crystal & symmetry & case & measured & method & result \\
\hline
Ni1 Pd1 Si1 & F$\bar{4}$3m & - & - & PBEsol & density 7.611 g/cm³; mean distance to the nearest neighbour 2.392 Å; lattice constant a 5.525 Å; mean distance from the Pd site to its 4 nearest neighbours 2.392 Å \\
Cu1 In1 Sn2 & Pmma & - & - & PBEsol & density 7.409 g/cm³; mean distance to the nearest neighbour 2.702 Å; lattice constant a 5.699 Å; lattice constant b 4.202 Å; lattice constant c 7.782 Å; mean distance from the In site to its 8 nearest neighbours 3.044 Å \\
As1 Cl2 Hf1 K1 & P$\bar{6}$m2 & - & - & PBE & density 3.937 g/cm³; mean distance to the nearest neighbour 2.679 Å; lattice constant a 4.523 Å; lattice constant c 8.650 Å; mean distance from the Hf site to its 5 nearest neighbours 2.583 Å \\
Cs2FeCdC6N6 & Fm-3m & +2.4% biaxial strain in the (001) plane & - & PBE & density 3.008 g/cm³; mean distance to the nearest neighbour 1.626 Å; shortest distance from Cs to its first shell of neighbours 3.851 Å; longest distance from Cs to its first shell of neighbours 3.992 Å; strain normal to the (001) plane -1.680 % \\
Hf2 Nb1 O8 V1 & Cmm2 & - & - & LDA & density 7.671 g/cm³; mean distance to the nearest neighbour 1.982 Å; lattice constant a 6.629 Å; lattice constant b 6.661 Å; lattice constant c 6.166 Å; mean distance from the V site to its 6 nearest neighbours 1.978 Å \\
Ge1 Ti1 & P6$_3$/mmc & - & Ge1 Ti1 (orthorhombic, Pmm2): density 5.86 g/cm³ & PBE & density 4.611 g/cm³; mean distance to the nearest neighbour 2.532 Å; lattice constant a 4.449 Å; lattice constant c 5.063 Å; mean distance from the Ti site to its 4 nearest neighbours 2.550 Å \\
Al2 In1 N4 Y1 & Pm & - & - & PBE & density 4.840 g/cm³; mean distance to the nearest neighbour 1.974 Å; lattice constant a 5.207 Å; lattice constant b 3.384 Å; lattice constant c 6.109 Å; β of the conventional cell 90.30 ° \\
Cu1 I2 Ir2 P2 & F$\bar{4}$3m & - & - & PBE & density 7.960 g/cm³; mean distance to the nearest neighbour 2.424 Å; lattice constant a 10.84 Å; mean distance from the Ir site to its 3 nearest neighbours 2.355 Å \\
Al1 C1 Hf1 Nb1 & P$\bar{6}$m2 & - & - & r2SCAN & density 8.320 g/cm³; mean distance to the nearest neighbour 2.390 Å; lattice constant a 3.185 Å; lattice constant c 28.21 Å \\
Ge4 Ni1 Pd1 & R$\bar{3}$m & - & - & r2SCAN & density 7.550 g/cm³; mean distance to the nearest neighbour 2.480 Å; lattice constant a 4.101 Å; lattice constant c 20.65 Å; mean distance from the Pd site to its 8 nearest neighbours 2.589 Å \\
Ag & P6/mmm & - & Ag (phase not stated): density 10.5 g/cm³ (293 K, cubic) & PBEsol & density 10.54 g/cm³; mean distance to the nearest neighbour 2.697 Å; lattice constant a 4.625 Å; lattice constant c 2.752 Å; mean distance from the Ag site to its first shell of neighbours 2.906 Å \\
Cd1 Co4 O5 & Cm & - & - & PBEsol & density 6.198 g/cm³; mean distance to the nearest neighbour 1.923 Å; lattice constant a 10.52 Å; lattice constant b 3.173 Å; lattice constant c 7.844 Å; β of the conventional cell 118.8 ° \\